With r2SCAN + one-dimensional multiphonon theory with HSE06 coupling, we obtain for a vacancy of Zr in monoclinic ZrO2 (space group P21/c) (net spin 1 μB at charge -3 and 0 μB at charge -4) (remark: one charge is never the lowest (negative U); the carrier changes its orbital on the way; the host also self-traps holes; from an extrapolated curve; near or past the s-wave limit, so it only shows fast capture; such values missed their lab check badly, and real capture can be far faster) a direct multiphonon hole capture cross-section at room temperature, charge state -4 of 1e-13 cm².
With HSE06 + one-dimensional multiphonon theory, we obtain for Re replacing Si in α-quartz silica (space group P3₂21) (total magnetic moment 4 μB for q = -1 and 3 μB for q = -2, metastable configuration at q = -2) (remark: the spin is unsure; one vibration describes it poorly; the repulsion is overstated; depends on where the coupling is taken; such values missed their lab check badly, and real capture can be far faster) a direct NMP electron capture cross section, 300 K, charge state -1 of 4e-22 cm², a direct NMP electron capture cross section, 450 K, charge state -1 of 3.1e-20 cm², an electron trapping coefficient at room temperature via direct multiphonon emission, trap charge state -1 prior to capture of 6.7e-15 cm³/s and an activation energy of the electron capture cross-section near 300 K, charge state -1 of 0.32 eV.
With HSE06 + one-dimensional multiphonon theory, we obtain for a Pt–Sn defect pair (Pt_Si–Sn_Si) in silicon (Si) (μ_tot(q = 0) = 0 μB, μ_tot(q = -1) = 1 μB) (remark: the spin is unsure; from an extrapolated curve; such values missed their lab check badly, and real capture can be far faster) a direct NMP electron capture cross section, 300 K, charge state 0 of 4.4e-15 cm², a direct NMP electron capture cross section, 150 K, charge state 0 of 7e-15 cm², a direct NMP electron capture cross section, 450 K, charge state 0 of 3.2e-15 cm², an electron trapping coefficient at room temperature via direct multiphonon emission, trap charge state 0 prior to capture of 9.2e-08 cm³/s and an activation energy of the electron capture cross-section near 300 K, charge state 0 of -0.02 eV.
Calculations on Ag replacing Si in 4H-silicon carbide (space group P6₃mc) (at a hexagonal (h) Si lattice site, total spin moment 2 μB in the +1 charge state and 3 μB in the 0 charge state) with r2SCAN + one-dimensional multiphonon theory with HSE06 coupling (remark: such values missed their lab check badly, and real capture can be far faster) yield a direct multiphonon hole capture cross-section at room temperature, charge state 0 of 6e-15 cm².
Calculations on interstitial Au in beta-silicon nitride (μ_tot(q = +1) = 0 μB, μ_tot(q = 0) = 1 μB) with HSE06 + one-dimensional multiphonon theory (remark: other routes probably dominate; such values missed their lab check badly, and real capture can be far faster) yield a direct NMP electron capture cross section, 300 K, charge state +1 of 3.9e-19 cm², a direct NMP electron capture cross section, 150 K, charge state +1 of 4.1e-19 cm², a direct NMP electron capture cross section, 450 K, charge state +1 of 6.8e-19 cm², an electron trapping coefficient at room temperature via direct multiphonon emission, trap charge state +1 prior to capture of 5.5e-12 cm³/s, an activation energy of the electron capture cross-section near 300 K, charge state +1 of 0.02 eV and a direct multiphonon hole capture cross-section at room temperature, charge state 0 of 4.1e-24 cm².
With DD-r2SCAN + one-dimensional multiphonon theory with HSE06 coupling, we obtain for a Mn–vacancy defect pair (Mn_Ga–V_Ga) in gallium nitride (GaN) (μ_tot(q = -1) = 2 μB, μ_tot(q = -2) = 3 μB) (remark: the spin is unsure; may be a broken-symmetry spin state; from an extrapolated curve; other routes probably dominate; depends on where the coupling is taken; such values missed their lab check badly, and real capture can be far faster) a direct multiphonon hole capture cross-section at room temperature, charge state -2 of 6.4e-22 cm².
With r2SCAN + one-dimensional multiphonon theory with HSE06 coupling, we obtain for Fe on Ga's site in InGaZnO4 (space group P2/m) (with its cations ordered, net spin 4 μB at charge +1 and 5 μB at charge 0) (remark: other routes probably dominate; depends on where the coupling is taken; such values missed their lab check badly, and real capture can be far faster) a direct NMP electron capture cross section, 300 K, charge state +1 of 2.9e-15 cm².
With HSE06 + one-dimensional multiphonon theory, we obtain for interstitial Ru in monoclinic hafnium oxide (μ_tot(q = +1) = 1 μB, μ_tot(q = 0) = 0 μB) (remark: other routes probably dominate; such values missed their lab check badly, and real capture can be far faster) a direct NMP electron capture cross section, 300 K, charge state +1 of 4.8e-17 cm², a direct NMP electron capture cross section, 150 K, charge state +1 of 2.7e-17 cm², a direct NMP electron capture cross section, 450 K, charge state +1 of 9.6e-17 cm², an electron trapping coefficient at room temperature via direct multiphonon emission, trap charge state +1 prior to capture of 4.5e-10 cm³/s and an activation energy of the electron capture cross-section near 300 K, charge state +1 of 0.04 eV.